Simulation summary

A surface O atom (bonded to 2 Hf, and to Mo of the adsorbate; accepting an H bond from O; 0.4 Å below the adsorbate-free surface's top heavy atom) beside intact adsorbed MoO2Cl2 on aminated monoclinic HfO2(001), with 3.8 bridging NH2 and 3.8 bridging OH per nm² (coverage 0.95 per nm²) was studied in HSE06 ΔSCF on r2SCAN+rVV10 geometries (remark: its lab check passed, but had no case like this; the surface is metastable, as it has a lower form), where its BE(O 1s) relative to E_vac of the surface prior to adsorption (single-line experimental calibration) equals 535.35 eV and its ΔE_B(O 1s) relative to the substrate line equals 0.65 eV. A surface O atom (bonded to Si, and to Al of the adsorbate; 0.7 Å below the adsorbate-free surface's top heavy atom; one of 2 alike) beside the adsorbed product of the step O-H* + (O)2AlMe* → (O)3Al* + CH4 (earlier: AlMe3 monomer binds at O-H and loses Me as CH4, then the grafted group loses Me as CH4 to another O-H) on amorphous SiO2 with 4.1 OH per nm² (coverage 0.69 per nm²) was studied in PBEsol ΔSCF on r2SCAN+rVV10 geometries (remark: its lab check passed, but had no case like this; one small patch, and a learned potential made the glass; the surface is metastable, as it has a lower form; the product may have lower forms), where its BE(O 1s) relative to E_vac of the surface prior to adsorption (single-line experimental calibration) equals 537.95 eV and its ΔE_B(O 1s) relative to the substrate line equals -0.21 eV.